Formula, Case, Theory, Remark, d(O–O) [Å], Harmonic wavenumber of the highest localised defect vibration (host immobilised) [cm⁻¹], ⟨q_Bader⟩ of those O atoms [e]
(O2)_i in low-density a-InGaZnO4 (ρ = 5.53 g cm⁻³), "charge -2, as a peroxide ion, with O bonded to Zn at 2.04 Å, In at 2.35 Å, and O bonded to Ga at 1.88 Å, In at 2.26 Å", DFT (r2SCAN), a learned potential made the glass, 1.496, 835, -0.72
interstitial molecular O2 in amorphous indium gallium oxide (In:Ga = 1:5), "charge -1, as a superoxide ion, with O bonded to no metal, and O bonded to Ga at 2.06 Å, In at 2.29 Å", DFT (r2SCAN), a learned potential made the glass, 1.324, 1160, -0.39
peroxide-type STH defect (q = +2) in a-InGaZnO (In/Ga/Zn = 5/1/6), "charge +2, as a peroxide ion, with O bonded to Zn at 1.98 Å, In at 2.23 Å, and O bonded to Ga at 1.92 Å, In at 2.23 Å", DFT (r2SCAN), a learned potential made the glass; the holes would rather be in the valence band, 1.490, 844, -0.70
an interstitial O2 molecule in amorphous In-Ga-Zn oxide (In:Ga:Zn = 1:1:2), "charge 0, as a triplet O2 molecule, with O bonded to no metal, and O bonded to no metal", DFT (r2SCAN), a learned potential made the glass, 1.216, 1494, -0.07
intact O2 molecule in the interstitial space of amorphous In–Ga–Zn oxide (In/Ga/Zn = 1/3/2), "charge -1, as a superoxide ion, with O bonded to no metal, and O bonded to Ga at 2.05 Å, Zn at 2.13 Å", DFT (r2SCAN), a learned potential made the glass, 1.331, 1153, -0.41
interstitial molecular O2 in amorphous indium zinc oxide (In:Zn = 5:1), "charge -1, as a superoxide ion, with O bonded to In at 2.18 Å, In at 2.22 Å, and O bonded to no metal", DFT (r2SCAN), a learned potential made the glass; in a larger cell the conduction band may take its electrons, 1.330, 1137, -0.40
interstitial O in amorphous In-Ga-Zn oxide (In:Ga:Zn = 3:2:1), "charge 0, as a peroxide ion, with O bonded to In at 2.14 Å, In at 2.14 Å, and O bonded to Zn at 1.96 Å, In at 2.24 Å, Zn at 2.30 Å", DFT (r2SCAN), a learned potential made the glass, 1.462, 917, -0.69
peroxide-type STH defect (q = +2) in a-InGaZnO (In/Ga/Zn = 4/2/3), "charge +2, as a peroxide ion, with O bonded to In at 2.17 Å, In at 2.19 Å, Zn at 2.50 Å, and O bonded to Zn at 2.01 Å, In at 2.28 Å", DFT (r2SCAN), a learned potential made the glass; the holes would rather be in the valence band, 1.478, 844, -0.69
interstitial O in a non-crystalline In-Ga-Zn mixed oxide (In:Ga:Zn = 1:3:6 by moles of metal), "charge 0, as a peroxide ion, with O bonded to Ga at 1.94 Å, Ga at 1.97 Å, Zn at 2.35 Å, and O bonded to Zn at 2.06 Å, Zn at 2.32 Å, Zn at 2.49 Å", DFT (r2SCAN), a learned potential made the glass; the holes would rather be in the valence band, 1.496, 853, -0.73
interstitial molecular O2 in amorphous indium zinc oxide (In:Zn = 1:2), "charge -1, as a superoxide ion, with O bonded to Zn at 2.08 Å, Zn at 2.15 Å, Zn at 2.49 Å, and O bonded to In at 2.22 Å, In at 2.47 Å", DFT (r2SCAN), a learned potential made the glass, 1.342, 1051, -0.47
an interstitial O2 molecule in amorphous In-Ga-Zn oxide (In:Ga:Zn = 4:1:1), "charge -2, as a peroxide ion, with O bonded to Zn at 2.07 Å, In at 2.30 Å, In at 2.40 Å, and O bonded to In at 2.15 Å, In at 2.16 Å", DFT (r2SCAN), a learned potential made the glass, 1.472, 856, -0.70
intact O2 molecule in the interstitial space of amorphous In–Ga–Zn oxide (In/Ga/Zn = 2/1/3), "charge -2, as a peroxide ion, with O bonded to Zn at 1.96 Å, In at 2.15 Å, In at 2.59 Å, and O bonded to Zn at 2.05 Å, In at 2.24 Å", DFT (r2SCAN), a learned potential made the glass, 1.479, 861, -0.71
intact O2 molecule in the interstitial space of amorphous In–Ga–Zn oxide (In/Ga/Zn = 1/1/4), "charge -1, as a superoxide ion, with O bonded to Ga at 2.16 Å, Zn at 2.25 Å, and O bonded to Zn at 2.29 Å, In at 2.38 Å", DFT (r2SCAN), a learned potential made the glass, 1.330, 1156, -0.41
interstitial O in a non-crystalline In-Ga-Zn mixed oxide (In:Ga:Zn = 2:1:1 by moles of metal), "charge 0, as a peroxide ion, with O bonded to Ga at 1.87 Å, In at 2.22 Å, and O bonded to Zn at 2.12 Å, In at 2.13 Å, In at 2.50 Å", DFT (r2SCAN), a learned potential made the glass, 1.518, 805, -0.72
an interstitial O2 molecule in amorphous Ga2O3, "charge 0, as a triplet O2 molecule, with O bonded to no metal, and O bonded to no metal", DFT (r2SCAN), a learned potential made the glass, 1.216, 1509, -0.07
oxygen interstitial (O_i) in amorphous Ga-Zn oxide with Ga:Zn = 5:1, "charge 0, as a peroxide ion, with O bonded to Ga at 1.89 Å, and O bonded to Ga at 1.93 Å, Ga at 1.96 Å", DFT (r2SCAN), a learned potential made the glass, 1.473, 907, -0.72
"self-trapped holes (peroxide, charge state +2) in amorphous In-Zn-O (In:Zn = 1:3)", "charge +2, as a peroxide ion, with O bonded to Zn at 2.05 Å, Zn at 2.19 Å, Zn at 2.30 Å, and O bonded to In at 2.21 Å, Zn at 2.32 Å, In at 2.34 Å", DFT (r2SCAN), a learned potential made the glass; the holes would rather be in the valence band, 1.498, 819, -0.71
intact O2 molecule in the interstitial space of amorphous In–Ga–Zn oxide (In/Ga/Zn = 3/1/2), "charge -2, as a peroxide ion, with O bonded to Zn at 1.91 Å, and O bonded to Zn at 1.93 Å, Zn at 1.97 Å", DFT (r2SCAN), a learned potential made the glass; in a larger cell the conduction band may take its electrons, 1.485, 870, -0.71
interstitial O in a non-crystalline In-Ga-Zn mixed oxide (In:Ga:Zn = 3:1:1 by moles of metal), "charge 0, as a peroxide ion, with O bonded to Zn at 1.97 Å, Ga at 2.04 Å, and O bonded to In at 2.09 Å, In at 2.19 Å", DFT (r2SCAN), a learned potential made the glass, 1.457, 932, -0.69
interstitial O in amorphous In-Zn oxide (In:Zn = 1:1), "charge 0, as a peroxide ion, with O bonded to Zn at 2.04 Å, In at 2.21 Å, Zn at 2.27 Å, and O bonded to Zn at 2.07 Å, In at 2.17 Å, Zn at 2.28 Å", DFT (r2SCAN), a learned potential made the glass, 1.484, 870, -0.70
interstitial O in amorphous In-Ga-Zn oxide (In:Ga:Zn = 1:2:1), "charge 0, as a peroxide ion, with O bonded to In at 2.14 Å, In at 2.20 Å, and O bonded to Zn at 2.01 Å, Zn at 2.21 Å, In at 2.25 Å", DFT (r2SCAN), a learned potential made the glass, 1.463, 917, -0.70
"hole-induced peroxide defect in amorphous In2O3 (self-trapped holes, net charge +2)", "charge +2, as a peroxide ion, with O bonded to In at 2.14 Å, In at 2.22 Å, and O bonded to In at 2.14 Å", DFT (r2SCAN), a learned potential made the glass, 1.476, 878, -0.69
oxygen interstitial (O_i) in amorphous Ga-Zn oxide with Ga:Zn = 1:5, "charge 0, as a peroxide ion, with O bonded to Zn at 1.93 Å, Zn at 1.95 Å, and O bonded to Zn at 1.95 Å, Ga at 1.98 Å", DFT (r2SCAN), a learned potential made the glass, 1.491, 870, -0.70
interstitial O in amorphous In-Ga oxide (In:Ga = 3:1), "charge 0, as a peroxide ion, with O bonded to Ga at 1.95 Å, In at 2.22 Å, and O bonded to Ga at 1.93 Å, In at 2.33 Å", DFT (r2SCAN), a learned potential made the glass, 1.490, 887, -0.71
interstitial O in amorphous In-Ga-Zn oxide (In:Ga:Zn = 2:3:1), "charge 0, as a peroxide ion, with O bonded to Ga at 1.95 Å, In at 2.11 Å, and O bonded to Ga at 2.09 Å, In at 2.17 Å, In at 2.27 Å", DFT (r2SCAN), a learned potential made the glass, 1.452, 924, -0.71
interstitial O in amorphous In-Ga oxide (In:Ga = 1:2), "charge 0, as a peroxide ion, with O bonded to Ga at 1.90 Å, Ga at 1.97 Å, and O bonded to In at 2.15 Å, In at 2.26 Å", DFT (r2SCAN), a learned potential made the glass, 1.458, 923, -0.70
self-trapped holes (a peroxide at charge +2) in amorphous Ga-Zn oxide (Ga:Zn = 2:1), "charge +2, as a peroxide ion, with O bonded to Ga at 2.00 Å, Zn at 2.21 Å, Zn at 2.23 Å, and O bonded to Zn at 2.04 Å, Ga at 2.05 Å, Zn at 2.34 Å", DFT (r2SCAN), a learned potential made the glass; the holes would rather be in the valence band, 1.495, 810, -0.70
interstitial O in amorphous In-Ga oxide (In:Ga = 2:1), "charge 0, as a peroxide ion, with O bonded to Ga at 1.86 Å, In at 2.17 Å, and O bonded to In at 2.22 Å, In at 2.52 Å", DFT (r2SCAN), a learned potential made the glass, 1.482, 869, -0.72
interstitial O in a non-crystalline In-Ga-Zn mixed oxide (In:Ga:Zn = 1:4:1 by moles of metal), "charge 0, as a peroxide ion, with O bonded to Zn at 1.96 Å, Ga at 2.08 Å, and O bonded to Ga at 1.88 Å, Zn at 2.08 Å", DFT (r2SCAN), a learned potential made the glass, 1.499, 841, -0.71
intact O2 molecule in the interstitial space of amorphous In–Ga–Zn oxide (In/Ga/Zn = 2/1/2), "charge -2, as a peroxide ion, with O bonded to Zn at 2.00 Å, In at 2.28 Å, and O bonded to Zn at 1.97 Å, In at 2.25 Å", DFT (r2SCAN), a learned potential made the glass; in a larger cell the conduction band may take its electrons, 1.463, 907, -0.70
interstitial molecular O2 in amorphous indium zinc oxide (In:Zn = 1:5), "charge 0, as a triplet O2 molecule, with O bonded to no metal, and O bonded to Zn at 2.27 Å", DFT (r2SCAN), a learned potential made the glass, 1.227, 1402, -0.12